Mo$_{6}$WNb in P4/mmm, no. 123, Bi substitutional on W, 1/4 substitution by r²SCAN → density of states within about 0.4 eV of the Fermi level 0.510 states/eV per atom
Pt$_{2}$Nb in Immm, no. 71, In substitutional on Pt, 1/18 substitution by GGA-PBEsol → density of states within about 0.4 eV of the Fermi level 0.529 states/eV per atom
TaNb2WP4 in Pmm2, Hf substituting for Nb (site 2 of 2), 1 in 8 by GGA-PBEsol → density of states within about 0.4 eV of the Fermi level 0.312 states/eV per atom
Zn$_{2}$Mg$_{5}$Sr in Immm, no. 71, neutral Zn vacancy defect, cell size N$_{atoms}$ = 24 by SCAN+rVV10 → density of states within about 0.4 eV of the Fermi level 0.469 states/eV per atom
Ni$_{5}$Pd$_{2}$Fe in Pbam, no. 55 by GGA-PBEsol → density of states within about 0.4 eV of the Fermi level 1.174 states/eV per atom, spin polarisation near the Fermi level -54.77 %, largest spin moment on one atom 2.959 μB
AuCo$_{2}$Te$_{4}$ in I4$_{1}$/amd, no. 141, neutral interstitial H atom, cell size N$_{atoms}$ = 28 by HSE12s → density of states within about 0.4 eV of the Fermi level 0.214 states/eV per atom
Sc$_{5}$S$_{7}$ in C2/m, no. 12, O substitutional on S (site 4 of 4), 1/21 substitution by HSE → density of states within about 0.4 eV of the Fermi level 0.151 states/eV per atom
Hf$_{4}$BaS$_{8}$ in R-3m, no. 166, neutral Hf vacancy defect (site 2 of 2), cell size N$_{atoms}$ = 26 by HSE → density of states within about 0.4 eV of the Fermi level 0.311 states/eV per atom
Cu$_{4}$AgGd in F-43m, no. 216, Li substitutional on Cu, 1/16 substitution by PBEsol+SOC → density of states within about 0.4 eV of the Fermi level 0.503 states/eV per atom, net spin moment of the cell 28.57 μB, largest spin moment on one atom 6.786 μB, largest orbital moment on one atom, in size 0.036 μB
ZrPS in C2/m, neutral N interstitial, 30-atom cell by HSE → density of states within about 0.4 eV of the Fermi level 0.099 states/eV per atom
PtIrRuMo$_{3}$ in Amm2, no. 38, neutral Ru vacancy defect (site 2 of 2), cell size N$_{atoms}$ = 36 by r²SCAN → density of states within about 0.4 eV of the Fermi level 0.841 states/eV per atom
Ca2Mg3Zn in R-3m, Sn substituting for Zn, 1 in 4 by mBEEF → density of states within about 0.4 eV of the Fermi level 0.569 states/eV per atom
CrPt2Al in P4/mmm, Ga substituting for Al, 12.5% Ga by r²SCAN → density of states within about 0.4 eV of the Fermi level 0.458 states/eV per atom, spin polarisation near the Fermi level 39.06 %, net spin moment of the cell 31.66 μB, largest spin moment on one atom 3.564 μB
Al$_{5}$NiY in P4/mmm, no. 123 by r2SCAN+rVV10 → density of states within about 0.4 eV of the Fermi level 0.299 states/eV per atom
Pt4GaSn in P4/mmm, neutral Pt-on-Sn antisite, 24-atom cell by HSE → density of states within about 0.4 eV of the Fermi level 0.399 states/eV per atom
rock-salt ScS, F substitutional on S, 1/16 substitution by TM → density of states within about 0.4 eV of the Fermi level 0.539 states/eV per atom
L12 TaIr3 in Pm-3m, Zr substituting for Ta, 1 in 8 by GGA-PBEsol → density of states within about 0.4 eV of the Fermi level 0.444 states/eV per atom
Ni$_{4}$Co$_{2}$Fe$_{3}$Mn$_{3}$ in P4mm, no. 99 by GGA-PBEsol → density of states within about 0.4 eV of the Fermi level 1.205 states/eV per atom, spin polarisation near the Fermi level 13.71 %, largest spin moment on one atom 2.503 μB
Ni$_{2}$NbTiSi$_{4}$ in P4mm, no. 99, neutral Si vacancy defect (site 2 of 3), cell size N$_{atoms}$ = 32 by GGA-PBEsol → density of states within about 0.4 eV of the Fermi level 0.623 states/eV per atom
Fe3Ni2Cu in C2 by rVV10 → density of states within about 0.4 eV of the Fermi level 1.004 states/eV per atom, spin polarisation near the Fermi level -41.09 %, largest spin moment on one atom 2.506 μB
Al$_{25}$Sc$_{2}$Ti$_{9}$ in Cm, no. 8, dopants close together by GGA-PBEsol → density of states within about 0.4 eV of the Fermi level 0.556 states/eV per atom, interaction energy of the pair (negative for attraction) 0.542 eV
Sn$_{3}$Ni$_{12}$Sb in P4/mmm, no. 123 by HSE → density of states within about 0.4 eV of the Fermi level 0.290 states/eV per atom
Pd$_{2}$Sc$_{3}$ in R-3, no. 148, neutral Sc vacancy defect (5-fold site), cell size N$_{atoms}$ = 30 by HSE → density of states within about 0.4 eV of the Fermi level 0.745 states/eV per atom
MnCoGe in P31m, neutral Ge vacancy (next to 6 Co and 3 Mn), 27-atom cell by r²SCAN (remark: doubtful: it relaxed to a cell whose proportions differ from the given one's by over 8%) → density of states within about 0.4 eV of the Fermi level 0.324 states/eV per atom, spin polarisation near the Fermi level -16.54 %, net spin moment of the cell 41.92 μB, largest spin moment on one atom 3.707 μB
NiIr$_{9}$Cr$_{2}$ in P4/mmm, no. 123, neutral Ni-on-Cr antisite, cell size N$_{atoms}$ = 48 by r2SCAN+rVV10 (remark: doubtful) → density of states within about 0.4 eV of the Fermi level 0.832 states/eV per atom, spin polarisation near the Fermi level 17.04 %, net spin moment of the cell 0.902 μB, largest spin moment on one atom 2.335 μB
CuIr$_{2}$Ta in P4/mmm, no. 123, Hf substitutional on Ta, 1/8 substitution by optPBE-vdW → density of states within about 0.4 eV of the Fermi level 0.265 states/eV per atom
RhIr$_{3}$La$_{2}$Ge$_{4}$ in P-4m2, no. 115, neutral Rh-on-Ge antisite (site 1 of 3), cell size N$_{atoms}$ = 30 by HSE → density of states within about 0.4 eV of the Fermi level 0.415 states/eV per atom
theta-TaN in P-6m2, no. 187, Lu substitutional on Ta, 1/18 substitution by GGA-PBEsol → density of states within about 0.4 eV of the Fermi level 0.249 states/eV per atom
Fe$_{4}$RuTi$_{5}$ in P4/mmm, no. 123, Nb substitutional on Ti (site 1 of 3), 1/20 substitution by HSE (remark: doubtful) → density of states within about 0.4 eV of the Fermi level 0.170 states/eV per atom
NiCo$_{7}$ in Fm-3m, no. 225 by GGA-PBEsol → density of states within about 0.4 eV of the Fermi level 1.111 states/eV per atom, spin polarisation near the Fermi level -62.61 %, shear modulus (Hill average) 106.8 GPa, Young's modulus (Hill average) 278.4 GPa, elastic constant C11 311.5 GPa, elastic constant C12 198.9 GPa
SnMo$_{6}$Se$_{8}$ in R-3, no. 148 by HSE (remark: doubtful: the cells may differ in a second way, such as a distortion that only some of them made, so their differences needn't come from the stated change) → density of states within about 0.4 eV of the Fermi level 0.337 states/eV per atom
Sc3Pd2Ni in P4/mmm by r²SCAN → density of states within about 0.4 eV of the Fermi level 0.640 states/eV per atom